Simulation summary

Within GGA-PBEsol, Co3PtGeSi3 (R3, No. 146) (remark: doubtful: it includes the strain energy of another functional's geometry) is found to have a formation enthalpy of -0.49 eV per atom.